When the band of the Si-N stretch of NH bonded to Hf and Si (one mode per cell) at the reacting site after the step N-H* + Hf(NEtMe)4 → N-Hf(NEtMe)3* + HNEtMe on NH$_2$-terminated α-cristobalite SiO$_2$(101) (4.9 NH$_2$/nm²) (1.6 nm² surface cell) is calculated with GGA-PBEsol (remark: not checked against measurements; one of several forms of this termination; the product may have lower forms), the absolute IR intensity A per cell (E-field perpendicular to the surface) is 130 km/mol.